Q: What does HSE give for the W_i defect in wurtzite BeO (remark: this charge state isn't settled)?
A: The distance from the W atom to its nearest neighbour, Be (charge -2) is 2.06 Å and the distance from the W atom to its nearest neighbour, Be (charge -4) is 1.98 Å.